r2SCAN+rVV10, harmonic gives NaTcO4 (space group P21/c) a r2SCAN-calculated lowest optical vibrational frequency at Γ (minus sign for imaginary modes) of 40 1/cm, a highest optical phonon frequency at the Gamma point calculated with r2SCAN without LO/TO splitting of 972 1/cm, a min. cell-doubling phonon freq. (r2SCAN, imaginary as negative) of 19 1/cm, a largest imaginary phonon frequency (r2SCAN, given as negative, 0 if none) of 0 1/cm, a phonon cutoff frequency from r2SCAN of 989 1/cm and a r²SCAN mean phonon frequency of 373 1/cm.
DFT (r2SCAN) gives B2 KBr(2 1 1) surface a γ_surf of 0.20 J m-2.
PBEsol+DMFT at 600 K with a fixed double counting, paramagnetic predicts that Mn3Ir5 (space group Cmmm) has an energy gap from paramagnetic DMFT of 0.0 eV, a largest instantaneous local magnetic moment along one axis from DMFT of 3.38 Bohr magnetons and a DMFT persistent local moment of 3.08 Bohr magnetons.
DFT (r2SCAN) gives Sr5FeMo4O15 (space group C2/m) a crystallographic density Dx of 5.94 g/cm3, a decomposition energy (negative if stable) of 8 meV atom⁻¹, a cohesive energy of the solid of 5.77 eV atom⁻¹ and an electronic DOS g(EF) of 0.15 per eV per atom.
r2SCAN+rVV10 predicts that CuMg2InS4 (space group I-42m) has a crystallographic density Dx of 3.40 g/cm3, a decomposition energy (negative if stable) of 44 meV atom⁻¹ and a cohesive energy of the solid of 3.96 eV atom⁻¹.
hybrid DFT (HSE06) predicts that Sc2GeTe4 (space group C2/m) has a calculated band-gap energy of 1.46 eV.
hybrid DFT (HSE06) predicts that Ag2BeSiSe4 (space group I-4) has a calculated Eg^dir of 2.44 eV and a calculated Eg (with SOC) of 2.39 eV.
DFT (r2SCAN) predicts that FeIrO4 (space group I4_1md) has a crystallographic density Dx of 8.38 g/cm3, a decomposition energy (negative if stable) of 13 meV atom⁻¹ and a cohesive energy of the solid of 5.04 eV atom⁻¹.
DFT (r2SCAN) predicts that Sr2BiOsO6 (space group C2/m) has a modulus of rigidity of 34 GPa and a Young's modulus of 96 GPa.
DFT (r2SCAN) gives Fe3Al2B2 (space group Cmmm) (remark: the magnetic order is undecided) a largest atom-resolved magnetic moment of 1.78 Bohr magnetons, a spontaneous magnetization of 0.00 T, a magnitude of the spin polarisation of the Fermi-level density of states of 0.00 % and an energy advantage of parallel spin alignment over the best alternative arrangement of -1 meV per magnetic atom.
DFT (r2SCAN) gives K2Na(O2)2 (space group Ibam) a crystallographic density Dx of 2.62 g/cm3, a decomposition energy (negative if stable) of -6 meV atom⁻¹ and a cohesive energy of the solid of 3.10 eV atom⁻¹.
DD-r2SCANH with spin-orbit coupling predicts that YBO3 (space group Pnma) has a DD-r²SCANH Eg(min. direct) − Eg(fundamental) of 0.02 eV.
DFT (r2SCAN) gives MnFeB (space group C2/m) a heat of formation of -0.23 eV atom⁻¹.
DFT (r2SCAN) gives TiV2 (space group I4/mmm) a heat of formation of -0.02 eV atom⁻¹.
In the lab, YScO3 (amorphous) shows a band gap of 6.0 eV (film). hybrid DFT (HSE06) gives YScO3 (space group Ibca) a calculated band-gap energy of 5.62 eV.
hybrid DFT (HSE06) gives trigonal Tl2MoO4 a calculated Eg^dir of 4.25 eV.
DFT (r2SCAN) gives ScSbTe3 (space group Pnma) a magnetization M of 0.00 Bohr magnetons per atom.
DFT (r2SCAN) predicts that Ca5Ni3(0 0 1) surface (space group I4/mcm) (alternate slab termination, spin-restricted) has a γ_surf of 0.62 J m-2.
DFT (r2SCAN) predicts that Li2Fe12P7 (space group P-6) has a mean atomic volume of 12.0 Å³/atom.
As measured, BaO (Fm-3m) has a cohesive energy of 235 kcal/mol (rock salt). AFQMC on cohesion (with the RPA's size correction) gives rock-salt BaO an AFQMC atomization energy per atom of 5.11 eV atom⁻¹ and a ratio of the correlation contribution to the total cohesive energy of 40 %.
DFT (r2SCAN) predicts that Mg2Rh3Bi (space group P-3m1) has a relative mass loss Δm/m0 for the first Mg removal step of 7.4 %.
AFQMC on cohesion (with the RPA's size correction) gives ScAlCO (space group R-3m) an AFQMC atomization energy per atom of 6.358 eV atom⁻¹ and a ratio of the correlation contribution to the total cohesive energy of 31 %.
hybrid DFT (HSE06) gives Ca2Al2Sn2O9 (space group Pbcn) a calculated Eg^dir of 4.90 eV.
DFT (r2SCAN) gives marcasite-type FeP2 (space group Pnnm) a magnetization M of 0.00 Bohr magnetons per atom.